DFT results

| compound | system | functional | remark | harmonic frequency [cm-1] | harmonic wavenumber with deuterium substituted for hydrogen [cm-1] |
|---|---|---|---|---|---|
| a-SiO2 surface at a coverage of 4.1 OH/nm² | band of the Si-O stretch of O bonded to Hf and Si (mixed with the symmetric Hf-O stretch of O bonded to Hf and Si; the highest in wavenumber of 3 such; one mode per cell) at the reacting site after the step O-H* + (O)2HfCl2* → (O)3HfCl* + HCl (earlier: HfCl4 binds at O-H and loses Cl as HCl, then the grafted group loses Cl as HCl to another O-H), 1.5 nm² supercell | r2SCAN+rVV10 | such values missed their lab check in r2SCAN+rVV10; one small patch, and a learned potential made the glass; the product may have lower forms | 1096 | 1096 |